Computed values

With DFT (PBE), we obtain for ordered In₀.₅Al₀.₅N in P3m1 (under biaxial strain of -2% in the (0001) plane) an energy relative to the unstrained structure of 10.61 meV/atom and an average in-plane stress (tensile positive) of -6.532 GPa.